Within DFT-r2SCAN, La$_\text{Zr}$ in HfZrO$_{4}$ (Pc) (total spin moment of 2 μB in the +1 charge state and 1 μB in the 0 charge state) (remark: the same atoms are lower as another defect; one charge would lose its carrier to a band; such values missed their lab check) is found to have an effective phonon energy (charge +1, along the +1/0 configuration coordinate) of 24 meV, a relaxation energy (charge 0, from the geometry of charge +1) of 0.90 eV, a Huang Rhys factor (charge 0, from the geometry of charge +1) of 23, an effective phonon energy (charge 0, along the +1/0 configuration coordinate) of 31 meV and an emission width at 0 K (electron capture at charge +1) of 0.43 eV.
A Zr$_\text{Hf}$-La$_\text{Hf}$ pair in m-HfO$_{2}$ (total spin moment of 1 μB in the 0 charge state and 0 μB in the -1 charge state) was studied in DFT-HSE06 (remark: such values missed their lab check), where its effective phonon energy (charge 0, along the 0/-1 configuration coordinate) equals 26 meV, its relaxation energy (charge -1, from the geometry of charge 0) equals 1.55 eV, its Huang Rhys factor (charge -1, from the geometry of charge 0) equals 48, its effective phonon energy (charge -1, along the 0/-1 configuration coordinate) equals 28 meV and its emission width at 0 K (electron capture at charge 0) equals 0.61 eV.
Within DFT-r2SCAN, a Vac$_\text{Ga}$-Be$_\text{Ga}$ pair in zinc blende GaAs (F$\bar{4}$3m) (N↑ − N↓ equivalent to 3 μB at q = -1 and 2 μB at q = -2, higher-lying local minimum at q = -1) (remark: the spin is unsure; the pair isn't bound at some charges; such values missed their lab check) is found to have an effective phonon energy (charge -1, along the -1/-2 configuration coordinate) of 11 meV, a relaxation energy (charge -2, from the geometry of charge -1) of 0.15 eV, a Huang Rhys factor (charge -2, from the geometry of charge -1) of 10, an effective phonon energy (charge -2, along the -1/-2 configuration coordinate) of 14 meV and an emission width at 0 K (electron capture at charge -1) of 0.13 eV.
Within DFT-r2SCAN, S on O's site in alpha-quartz GeO2 (P3121) (net spin 0 μB at charge +2 and 1 μB at charge +1, in a metastable form at charge +2) (remark: the same atoms are lower as another defect; one vibration describes it poorly; such values missed their lab check) is found to have an effective phonon energy (charge +2, along the +2/+1 configuration coordinate) of 31 meV, a Huang Rhys factor (charge +1, from the geometry of charge +2) of 180 and an effective phonon energy (charge +1, along the +2/+1 configuration coordinate) of 15 meV.
A N$_\text{i}$-In$_\text{Ga}$ pair in wurtzite GaN (P6$_{3}$mc) (total spin moment of 1 μB in the +2 charge state and 2 μB in the +1 charge state) was studied in DFT-r2SCAN (remark: the pair isn't bound at some charges; one charge would lose its carrier to a band; such values missed their lab check), where its effective phonon energy (charge +2, along the +2/+1 configuration coordinate) equals 31 meV, its relaxation energy (charge +1, from the geometry of charge +2) equals 0.80 eV, its Huang Rhys factor (charge +1, from the geometry of charge +2) equals 19, its effective phonon energy (charge +1, along the +2/+1 configuration coordinate) equals 38 meV and its emission width at 0 K (electron capture at charge +2) equals 0.48 eV.
Within DFT-r2SCAN, a Vac$_\text{In}$-Mg$_\text{Zn}$ pair in InGaZnO$_{4}$ (P2/m) (ordered-cation cell, In site, coordination number 6 (O), d$_{avg}$ = 2.19 Å, M = 2 μB (q = -1), M = 1 μB (q = -2)) (remark: the same atoms are lower as another defect; such values missed their lab check) is found to have an effective phonon energy (charge -1, along the -1/-2 configuration coordinate) of 22 meV, a relaxation energy (charge -2, from the geometry of charge -1) of 0.53 eV, a Huang Rhys factor (charge -2, from the geometry of charge -1) of 15, an effective phonon energy (charge -2, along the -1/-2 configuration coordinate) of 24 meV and an emission width at 0 K (electron capture at charge -1) of 0.37 eV.